Task: estimate the ωB97X-D3(BJ) result for gaseous WBr5⁻ (triplet, anion of: tungsten pentabromide).
Answer: shortest W–Br bond length (central atom to ligand) 2.420 Å, maximum W–Br distance (central atom to ligand) 2.526 Å, θ_min(Br–W–Br) 90 deg and largest Br–W–Br bond angle 180 deg